HSEsol gives a 2D form of SnS2 an ionization potential of 7.37 eV.

HSE06@PBE gives a sheet of MoW2Se6 an ionization potential of 5.29 eV.

PBE+D3 predicts that a 2D form of ordered Ge0.25Sn0.75O (remark: doubtful) has an ionization potential of 4.91 eV.

HSE06@PBE predicts that a sheet of PbS has an ionization potential of 4.88 eV.

r2SCAN predicts that a 2D form of GaSe (+1% biaxial strain in its plane) has an ionization potential of 6.00 eV.

HSE06 gives a sheet of BiScSTe2 (remark: doubtful) an ionization potential of 6.29 eV.

HSE06 predicts that a 2D form of ordered PbSiS2Te0.5Se1.5 (remark: doubtful) has an ionization potential of 5.40 eV.

PBE gives a 2D form of Bi2As4Se6Te3 an ionization potential of 5.54 eV.

PBE gives a 2D form of As2STe2 (remark: doubtful) an ionization potential of 5.73 eV.

PBEsol predicts that a 2D form of MoSTe (remark: doubtful) has an ionization potential of 5.91 eV.

PBEsol predicts that a sheet of WMoTe4 (+0.5% biaxial strain in its plane) has an ionization potential of 4.81 eV.

vdW-DF predicts that a 2D form of Mg2SnSe6S (remark: doubtful) has an ionization potential of 6.29 eV.

HSE06@PBE predicts that a 2D form of Na2H6SnO6 has an ionization potential of 7.40 eV.

PBEsol predicts that a 2D form of PbSnNF (-1.2% biaxial strain in its plane) (remark: doubtful) has an ionization potential of 5.16 eV.

PBEsol gives a sheet of Ge2SSe (+1% biaxial strain in its plane) an ionization potential of 4.54 eV.

HSEsol gives a sheet of InGaS2 (+2% biaxial strain in its plane) (remark: doubtful) an ionization potential of 6.74 eV.

r2SCAN gives a 2D form of SnSe2 (+2.4% biaxial strain in its plane) an ionization potential of 6.57 eV.

PBE0@PBE gives a sheet of CdCl2 an ionization potential of 9.29 eV.

r2SCAN predicts that a 2D form of AlCl3 (+1% biaxial strain in its plane) has an ionization potential of 8.34 eV.

PW91 predicts that a 2D form of GaTe has an ionization potential of 5.35 eV.

LAK predicts that a 2D form of InS has an ionization potential of 6.73 eV.

r2SCAN gives a 2D form of WPI (on the lattice of WPBr) (remark: doubtful) an ionization potential of 6.00 eV.

r2SCAN gives a 2D form of ordered MoSe0.5S1.5 an ionization potential of 5.91 eV.

PBEsol predicts that a 2D form of HfSn2SSe5 (+0.75% biaxial strain in its plane) has an ionization potential of 5.94 eV.

r2SCAN predicts that a 2D form of HfPtSSe3 (remark: doubtful) has an ionization potential of 5.71 eV.

PBE gives a 2D form of Sb2Se3 an ionization potential of 5.22 eV.

LDA predicts that a 2D form of PbO has an ionization potential of 5.01 eV.

HSE06@PBE predicts that a 2D form of ordered SnS0.5Se0.5 (+2.4% uniaxial strain along a shortest lattice vector) has an ionization potential of 4.51 eV.

HSE06 predicts that a 2D form of WSSe (remark: doubtful) has an ionization potential of 5.49 eV.

PBE gives a 2D form of AlN (+0.8% uniaxial strain along a shortest lattice vector) an ionization potential of 5.32 eV.

PBE predicts that a 2D form of GeSe has an ionization potential of 4.51 eV.

HSE06 gives a 2D form of Sb2Se2Te (+3% biaxial strain in its plane) (remark: doubtful) an ionization potential of 6.09 eV.